At the GFN1-xTB (tight binding) level, CoNi$_{2}$RuSi$_{4}$ in P4mm shows a volume per atom of 13.0 Å^3/atom.

According to GFN1-xTB (tight binding), As$_{3}$Ga$_{7}$P$_{4}$ in R3m has a c$_{44}$ of 30.92 GPa, a ν$_{H}$ of 0.267, an empirical Vickers hardness estimate of 5.275 GPa, a longitudinal wave speed c$_{L}$ in a polycrystal of 5.058 km s⁻¹, a S-wave velocity of the polycrystalline material of 2.850 km s⁻¹ and a θ$_{D}$ from elastic constants of 331.6 K.

According to optB88-vdW, GaAl3N3Sb in Cm (remark: doubtful: it includes the strain energy of another functional's geometry) has a ΔE$_{f}$ of -0.85 eV/atom.

According to DFT-PBEsol, MnRu3Co in I4mm (remark: not the ground state) has a volume per atom of 12.2 Å^3/atom.

At the PBEsol+DMFT level, Ni3RhPt4 in I4/mmm shows a maximum dynamically screened moment of a d shell in the paramagnetic state of 0.413 μB, a max. instantaneous d moment of 1.269 μB and a mass enhancement m*/m of 1.666.

At the DFT (r2SCAN) level, Ag$_{3}$CeSb$_{2}$ in P-3m1 shows a volume per atom of 23.4 Å^3/atom.

According to vdW-DF3-opt1, Cl$_{5}$N$_{2}$P in P1 has a calculated band gap of 2.87 eV.

According to HSE03, TaPtSi in Pnma has a mean density of states in a window of roughly ±0.4 eV centred on E$_{F}$ of 0.425 states/eV per atom.

According to DFT-PBEsol, AuInNb in P6$_{3}$/mmc has a lowest ω$_{opt}$(Γ) (< 0 if imaginary) of 50.82 cm⁻¹.

At the hybrid DFT (HSE06) level, CrF$_{6}$K in R-3 (moments aligned in the same direction) shows a maximum local spin moment of 0.859 μB.

According to DFT (r2SCAN), Mn2RuC6N6 in P-31m has a net magnetization of 0.00 μB per atom.

According to MACE-MPA-0 (machine-learned potential), Al$_{2}$Ga$_{2}$NP$_{3}$ in P3m1 (uniaxial strain ∥ [0001]: +3%) has a total energy per atom referenced to zero strain of 8.134 meV atom⁻¹ and an applied uniaxial stress (σ > 0 for tension) of 4.690 GPa.

According to SCAN, Al$_{2}$Hf$_{2}$O$_{7}$ in C2/m has a calculated band gap of 4.13 eV.

According to hybrid DFT (HSE06), CaF$_{6}$Pb in R-3 has a calculated E$_{g}$^dir of 4.751 eV.

According to r²SCAN+D3(BJ), C$_{8}$H$_{16}$N$_{2}$O$_{8}$S$_{2}$ in P-1 (uniaxial strain ∥ [001]: -1.5%) has a total energy per atom referenced to zero strain of 0.060 meV atom⁻¹ and an applied uniaxial stress (σ > 0 for tension) of -0.282 GPa.

At the DFT (LDA) level, Mn2Ga2Si in P-3m1 shows a net magnetization of 0.58 μB per atom.